P63/mmc Re(0001) on P4/nmm Ba2OTe(001); r²SCAN+rVV10 with HSE06 band edges (remark: this method failed a lab check: a barrier's change between two metals on one substrate); Schottky barrier height for electrons: 0.02 eV; Schottky barrier height for holes: 2.40 eV